DFT-r2SCAN run on La8Mg2Al (C2/m) finished: volume = 33.7 Å³ per atom
r2SCAN+rVV10 run on CuRhTe4 (P2/m) finished: volume = 24.9 Å³ per atom
r2SCAN+rVV10 run on Ag2MnGaSe4 (I-4) finished: volume = 24.6 Å³ per atom
DFT-r2SCAN run on Sc2RhCu (Fm-3m) finished: volume = 16.8 Å³ per atom
DFT-HSE06 run on CrP3O9 (C2/c) finished: sizes of the largest moments within atomic spheres (Cr) = 2.44 μB
DFT-r2SCAN run on V3CrRh (C2/m) finished: plasma frequency = 3.32 eV, rms Fermi velocity = 2.57 ×10⁵ m/s, resistivity times mean free path = 12.9 ×10⁻¹⁶ Ω m², lowest plasma frequency = 3.01 eV, highest plasma frequency = 3.55 eV, resistivity times mean free path along best axis = 11.2 ×10⁻¹⁶ Ω m²
r2SCAN+rVV10 run on CsMnPuS3 (Cmcm) finished: volume = 28.1 Å³ per atom
DFT-r2SCAN run on Ni2Pt6Au (C2/m) finished: largest spin moment within a sphere = 1.21 μB
DFT-r2SCAN run on LiSmS2 (R-3m) (remark: 4f levels left out) finished: computed least direct gap = 3.07 eV
DFT-r2SCAN run on Ta2RuAu (I4/mmm) finished: states at Fermi level with spin-orbit coupling = 0.68 per eV per atom
r2SCAN+rVV10 run on Ca2SnSb4 (P-4m2) finished: states at Fermi level with spin-orbit coupling = 0.33 per eV per atom
r2SCAN+rVV10 run on K4AgU3S8 (R-3m) finished: magnetisation = 0.20 T, spin polarisation at Fermi level = 100 %
DFT-r2SCAN run on Li2MoO3(TeO3) (P21/c) finished: formation energy = -1.93 eV per atom
r2SCAN+rVV10 run on Ag2GeTe4 (I-42m) finished: colour CIELAB (L*) = 55, colour CIELAB (a*) = 12, colour CIELAB (b*) = 0.00, colour CIELAB (C*) = 12
DFT-r2SCAN run on TaNb2Au (P4mm) finished: permittivity at 633 nm (ε1) = -4.9, permittivity at 633 nm (ε2) = 22
r2SCAN+rVV10 run on MgCuSn2As4 (I-4) finished: mean Bader basin volume (Mg) = 7.2 Å³, mean Bader basin volume (Cu) = 15.9 Å³, mean Bader basin volume (Sn) = 25.1 Å³, mean Bader basin volume (As) = 32.5 Å³
r2SCAN+rVV10 run on ice XI (H2O) finished: shear modulus = 5.1 GPa, Young's modulus = 13.8 GPa, Poisson ratio = 0.35, density = 1.01 g/cm³, hydrostatic bulk modulus = 15.0 GPa, universal anisotropy index = 0.12; vs experimental value: density 0.92 g/cm³ (ice XI (orthorhombic)); H2O (ice, P63/mmc): shear modulus 3.59 GPa, Young's modulus 9.1 GPa (typical value), Poisson's ratio 0.33 (273 K), bulk modulus 8.9 GPa (adiabatic)
r2SCAN+U run on BiNiRhO6 (P42nm) finished: bulk modulus = 174 GPa
r2SCAN+rVV10 shifted to the HSE06 gap run on Sr4SbTe2Br (I4/mmm) finished: refractive index at 589 nm (across c) = 2.77, refractive index at 589 nm (along c) = 2.76
DFT-r2SCAN run on HfZr3Ti (Cmcm) finished: bulk modulus = 101 GPa
r2SCAN+rVV10 run on C41H35FeNP2 (P1) finished: hole mass (at 12° from a) = 11 m_e, hole mass (at 16° from [011]) = 36 m_e
r2SCAN+rVV10 run on SrAu2S2 (I41/amd) finished: bulk over shear modulus = 3.10, longitudinal sound speed = 2.95 km/s, transverse sound speed = 1.40 km/s, mean sound speed = 1.58 km/s, Debye temperature = 163 K, minimum lattice thermal conductivity = 0.39 W/(m K)
DFT-r2SCAN run on SrScCu10 (Pmmm) finished: mean Bader charge (Sr) = 1.33 e, mean Bader charge (Sc) = 1.66 e, mean Bader charge (Cu) = -0.30 e
r2SCAN+U run on MgNiPt2O6 (Cmmm) finished: electrons per atom (filled shells, Ni 3d) = 8.4, band centre from the valence band top (filled shells, Ni 3d) = -1.80 eV, electrons per atom (filled shells, Pt 5d) = 7.6, band centre from the valence band top (filled shells, Pt 5d) = -3.80 eV, electrons per atom (filled shells, O 2p) = 5.0, band centre from the valence band top (filled shells, O 2p) = -4.18 eV